With PET-MAD-S 1.6 (machine-learned potential), we obtain for a tin-for-ruthenium substitution (Sn(Ru)) (site 2 of 2) in 9R-BaRuO3 (R-3m) (1 in 6) a substitution energy of -1.31 eV. With r²SCAN, we obtain for the (010) surface of Cs2In2As2O (C2/m) (10.8 Å film) an electron affinity of 2.78 eV. With r²SCAN+rVV10, we obtain for an indium-for-manganese substitution (In(Mn)) in BaSrMnO4 (I4mm) (1 in 4) a net spin moment of the cell of 2.069 μB and a largest spin moment on one atom of 2.560 μB. Calculations on a neutral copper-on-nickel antisite (Cu(Ni)) in CuCoNiS4 (Imma) (28-atom cell) with r²SCAN yield a mean outward shift of the defect site's first shell of neighbours of 0.065 Å and a largest shift of a host atom of 0.074 Å. Calculations on Mg5In4Al (P4/mmm) with PET-OMat-S (machine-learned potential) yield a volume of 22.6 Å³/atom. With LDA, we obtain for the (101) YRuSb2 surface (P4/nmm) (11.8 Å film) a work function of 4.58 eV. Calculations on a bismuth-for-magnesium substitution (Bi(Mg)) in ilmenite MgTiO3 (1 in 8) with WC (remark: doubtful: it includes the strain energy of another functional's geometry) yield a substitution energy of 6.02 eV. Calculations on ScRhCuSi2 (I-4m2) with PBEsol yield a bulk modulus of 152 GPa. Calculations on Ti2C (I4_1/amd) with r²SCAN+SOC yield a density of states within about 0.4 eV of the Fermi level of 0.482 states/eV per atom. With WC, we obtain for the (001) Ta6Mo5Co surface (Immm) (13.5 Å film) (remark: doubtful: it includes the strain energy of another functional's geometry) a surface energy of 3.20 J/m2. With r²SCAN, we obtain for V substituting for Nb (next to 7 Mo and 1 Nb) in Nb9Mo7 (Pm-3m) (1 in 18) a lattice constant a of 6.437 Å, a mean distance from the doped site to its 8 nearest neighbours of 2.756 Å and a change in volume per atom of -0.829 %. Calculations on Ni3In (Pm-3m) with r²SCAN yield a density of states within about 0.4 eV of the Fermi level of 0.743 states/eV per atom, a spin polarisation near the Fermi level of -52.41 % and a largest spin moment on one atom of 0.340 μB. Calculations on a rubidium-for-strontium substitution (Rb(Sr)) in double perovskite Sr2AlTaO6 (Fm-3m) (1 in 8) with HSE06 (remark: doubtful: it includes the strain energy of another functional's geometry) yield a substitution energy of 6.09 eV. Calculations on the (110) HfFeRhAl surface (F-43m) (10.8 Å film) with r²SCAN (remark: doubtful) yield a work function of 4.40 eV. With r²SCAN, we obtain for a neutral Ca vacancy in CaY2ZrAs4 (P2/m) (32-atom cell) a mean outward shift of the defect site's first shell of neighbours of -0.048 Å and a largest shift of a host atom of 0.073 Å. With rSCAN, we obtain for an ultrathin sheet of VTeI (P2_1/m) (2 layers) a calculated band gap of 0.78 eV. Calculations on Se substituting for Te (next to 3 Hg and 1 Mg) in MgHg2STe2 (Cm) (1 in 12) with r²SCAN+SOC (remark: doubtful: it includes the strain energy of another functional's geometry) yield a substitution energy of -0.27 eV. With HISS, we obtain for the (110) PdNiSb surface (F-43m) (8.3 Å film) (remark: doubtful: it includes the strain energy of another functional's geometry) a surface energy of 1.17 J/m2. With r²SCAN, we obtain for Ge2Si2C (Imm2) a lattice constant a of 3.609 Å, a lattice constant b of 3.628 Å and a lattice constant c of 25.92 Å. Calculations on a thallium-for-indium substitution (Tl(In)) (site 1 of 2) in Ti2In5 (P4/mbm) (1 in 20) with PBEsol yield a substitution energy of 0.44 eV. Calculations on Ca6S5 (C2/m) with r²SCAN yield a formation energy of -2.21 eV/atom. Calculations on the (110) Ta2Nb2CrN5 surface (I4mm) (8.6 Å film) with BEEF-vdW (remark: not the ground state) yield a net magnetic moment of 0.27 μB/atom. Calculations on a neutral missing cobalt atom (v(Co)) in CsCoC4O4 (I-4) (40-atom cell) with HSE06 yield a mean outward shift of the defect site's first shell of neighbours of 0.038 Å and a largest shift of a host atom of 0.712 Å. With WC, we obtain for the (0001) MoRu2 surface (P6_3/mmc) (13.0 Å film) a work function of 4.85 eV.